Computed values

Calculations on the reaction [C4H9S]* + MoCl5 → Cl* + [C4H9S]MoCl4 at a full inhibitor layer of butanethiol (bound by BuSH + OH* → C4H9S* + H2O; 3.8 per nm²), less one molecule per cell, on amorphous-like RuO2 layer on Ru(0001) with 3.8 surface OH per nm² (modelling Ru's native oxide) (supercell area 1.57 nm², p_gas = 10 Pa) with transition-state theory on r²SCAN+rVV10 (remark: not checked against measurements; from a constrained structure, not a true saddle; one patch of a glass that a learned potential made; the adsorbed precursor is ionized, so this holds only at about one per cell; the reference layer relaxed to a lower form; with estimated vibrations) yield an Arrhenius activation energy E_a with the adsorbed state as initial state, T = 400 °C of 0.19 eV, a log10 of the forward prefactor in s⁻¹ at 400 °C, with the adsorbed state as the initial state of 11.0 and a base-10 logarithm of the unimolecular rate constant from the adsorbed state in s⁻¹ at 400 °C of 9.6.
Calculations on the reaction Ge-H* + SiHCl3 → Ge-Cl* + SiH2Cl2 on H/Ge(100)-(2×1) at one H per dimer atom (surface cell area 1.28 nm²) with r²SCAN+rVV10 (remark: not checked against measurements) yield a ΔE_rxn (separated reactants → adsorbed products) of -0.09 eV, an energy of the separated products relative to the separated reactants of 0.17 eV and an energy required to desorb the gaseous product of 0.25 eV.
With HSE06-D3(BJ)//r²SCAN+rVV10, we obtain for the reaction O-[C3H9Si]* + HfCp(OMe)3 → O-Hf(C5H5)(OMe)2* + [C3H9Si]OMe (HfCp(OMe)3 = (cyclopentadienyl)trimethoxohafnium) at a full inhibitor layer of (dimethylamino)trimethylsilane (bound by SiMe3(NMe2) + H* → SiC3H9* + C2H7N; 2.5 per nm²) on OH-terminated amorphous HfO2 (6.7 OH nm⁻²) (surface cell area 1.19 nm²) (remark: not checked against measurements; one patch of a glass that a learned potential made) a ΔE_rxn (separated reactants → adsorbed products) of 0.03 eV.
With transition-state theory on optB88-vdW//r²SCAN+rVV10, we obtain for MoO2Cl2 adsorbed on a full inhibitor layer of iodoethane (bound by EtI → C2H5* + I*; 2.6 per nm²), less one molecule per cell, on bare (110) face of molybdenum (surface cell area 1.54 nm²) (remark: not checked against measurements; its electronic state is in doubt; with estimated vibrations) a molecular desorption activation energy from the local Arrhenius slope at 400 °C of 3.22 eV, a log10 of the first-order rate constant for molecular desorption in s⁻¹ at 250 °C of -12.9, a log10 of the first-order rate constant for molecular desorption in s⁻¹ at 400 °C of -5.9 and a log10 of the first-order rate constant for molecular desorption in s⁻¹ at 550 °C of -1.6.
With transition-state theory on optB88-vdW//r²SCAN+rVV10, we obtain for the reaction C6H6N* + H2 → aniline + H* at a full inhibitor layer of aniline (bound by aniline → C6H6N* + H*; 4.5 per nm²) on bare C54-TiSi2(001) slab (supercell area 1.57 nm², p_gas = 10 Pa) (remark: r2SCAN+rVV10 missed its lab check on layers' densities and losses; other bonds change too; the slab has a lower form) a lg(k_rev/s⁻¹), T = 250 °C of 3.8, an E_a,des of the gaseous product at 250 °C (Arrhenius) of 1.74 eV and a log10(k_des/s⁻¹) of the gaseous product at 250 °C of 1.3.
Calculations on the reaction N-H* + Cu(dmap)2 → N-Cu(dmap)* + Hdmap (Cu(dmap)2 = bis(1-dimethylamino-2-propoxo)copper) on amorphous Si3N4 surface with 4.3 NH2 nm⁻² and 4.3 NH nm⁻² (surface cell area 2.33 nm²) with r²SCAN+rVV10 (remark: one patch of a glass that a learned potential made; the slab has a lower form) yield a ΔE_ZPE of the transition state with respect to the isolated reactants of -0.01 eV.
With transition-state theory on optB88-vdW//r²SCAN+rVV10, we obtain for the reaction MoCl5 → MoCl4* + Cl* at a full inhibitor layer of 3-hexyne (bound by hexyne + H* → C6H11*; 2.8 per nm²) on wz-CoO(0001) with 5.7 bridging OH nm⁻², as a model of the native oxide on cobalt (supercell area 1.40 nm², p_gas = 10 Pa) (remark: not checked against measurements; from a constrained structure, not a true saddle; its electronic state is in doubt; the adsorbed precursor is ionized, so this holds only at about one per cell; this method nearly closes the oxide's gap; with estimated vibrations) an Arrhenius activation energy E_a with the adsorbed state as initial state, T = 400 °C of 1.54 eV, a base-10 logarithm of the unimolecular rate constant from the adsorbed state in s⁻¹ at 400 °C of 0.6 and a log10 of the one-way (forward) rate per site in s⁻¹ at 400 °C, with no reverse reaction of -3.6.
Calculations on the reaction Mo(cht)(CO)3 → Mo(cht)(CO)2* + CO* (Mo(cht)(CO)3 = tricarbonyl(cycloheptatriene)molybdenum) at a full inhibitor layer of ethanol (bound by EtOH → C2H5O* + ½ H2; 6.7 per nm²), less one molecule per cell, on bare (110) face of tungsten (supercell area 1.48 nm², p_gas = 10 Pa) with transition-state theory on rev-vdW-DF2//r²SCAN+rVV10 (remark: not checked against measurements; a higher saddle may lie on the way; a spectator ligand has slipped on or left its metal; from a constrained structure, not a true saddle; the reference layer relaxed to a lower form; with estimated vibrations) yield a base-10 logarithm of the unimolecular rate constant from the adsorbed state in s⁻¹ at 250 °C of -12.0.
Calculations on the reaction RuO4 → RuO3* + O* on bare (10-10) face of ruthenium (surface cell area 0.92 nm²) with r²SCAN+rVV10 (remark: other bonds change too; r2SCAN+rVV10's magnetism here may be an artefact) yield an atoms-in-molecules (AIM) charge of the reacting O atom at the transition state of -0.85 e.
Calculations on the reaction Ru(dmpd)* + H2 → RuH* + Hdmpd on amorphous WO3 with 4.1 OH per nm² (a model of tungsten's native oxide), carrying the product of O-H* + Ru(dmpd)2 → O-Ru(dmpd)* + Hdmpd (supercell area 1.46 nm², p_gas = 10 Pa) with transition-state theory on r²SCAN+rVV10 (remark: not checked against measurements; a structure isn't fully relaxed; one patch of a glass that a learned potential made; the precursor's own reaction is doubtful) yield an E_a,des of the gaseous product at 250 °C (Arrhenius) of 3.77 eV, a log10(A_des / s⁻¹) for the gaseous product at 250 °C of 20.0 and a log10(k_des/s⁻¹) of the gaseous product at 250 °C of -16.3.
Calculations on MoO2Cl2 adsorbed on a full inhibitor layer of acetic acid (bound by AcOH → C2H3O2* + ½ H2; 7.2 per nm²) on bare Pt(111) (1.67 nm² cell) with transition-state theory on rev-vdW-DF2//r²SCAN+rVV10 (remark: not checked against measurements; with estimated vibrations) yield a log10 of the first-order rate constant for molecular desorption in s⁻¹ at 250 °C of 12.9.
Calculations on the reaction Mo(C6H6)* + H2 → MoH(C6H6·H)* on hydroxylated monoclinic ZrO2(-111), with 4.5 bridging OH per nm², carrying the product of Mo(C6H6)2 → Mo(C6H6)* + C6H6 (surface cell area 1.33 nm²) with rev-vdW-DF2//r²SCAN+rVV10 (remark: not checked against measurements; the precursor's own reaction is doubtful) yield a ΔE_rxn (separated reactants → adsorbed products) of -0.30 eV.
With r²SCAN+rVV10, we obtain for bis(cyclopentadienyl)ruthenium adsorbed on amorphous MoO3 slab with a surface OH density of 4.1 per nm², modeling the native oxide on molybdenum (surface cell area 1.46 nm²) (remark: a structure isn't fully relaxed; an electron probably moves on adsorption; one patch of a glass that a learned potential made; the adsorbed molecule is an ion) a minimum interatomic distance between H of the adsorbed molecule and O of the substrate surface of 2.21 angstrom and a net molecular charge in the adsorbed state (Bader partitioning) of 0.93 e.
Calculations on the reaction Mo(NMe2)3* + H2 → MoH(NMe2)2* + HNMe2 on Cu2O(100) with 5.6 bridging OH per nm² (a model of copper's native oxide), carrying the product of O-H* + Mo(NMe2)4 → O-Mo(NMe2)3* + HNMe2 (surface cell area 1.43 nm²) with optB88-vdW//r²SCAN+rVV10 (remark: not checked against measurements) yield a ΔE_rxn (separated reactants → adsorbed products) of 0.05 eV.
With optB88-vdW//r²SCAN+rVV10, we obtain for the reaction HfCl4 → HfCl3* + Cl* at a full inhibitor layer of benzoic acid (bound by PhCOOH → C7H5O2* + ½ H2; 5.4 per nm²), less one molecule per cell, on bare (111) face of copper (surface cell area 1.48 nm²) (remark: not checked against measurements; the inhibitors move aside, over an unknown barrier) a ΔE_rxn (separated reactants → adsorbed products) of 0.01 eV.
Calculations on the reaction C8H17S* + H2 → OctSH + H* at a full inhibitor layer of 1-octanethiol (bound by OctSH + OH* → C8H17S* + H2O; 4.5 per nm²) on amorphous Al2O3 with 7.2 OH per nm² (1.11 nm² cell, gas at 10 Pa) with transition-state theory on r²SCAN+rVV10 (remark: this method missed its lab check on layers' densities and losses; one patch of a glass that a learned potential made; the loss may only thin the layer; the slab has a lower form) yield a common logarithm of the net per-site reaction rate in s⁻¹ at 150 °C, competition from other reactions ignored of -14.3, a common logarithm of the net per-site reaction rate in s⁻¹ at 250 °C, competition from other reactions ignored of -11.1, a common logarithm of the net per-site reaction rate in s⁻¹ at 350 °C, competition from other reactions ignored of -8.9 and a common logarithm of the net per-site reaction rate in s⁻¹ at 450 °C, competition from other reactions ignored of -7.3.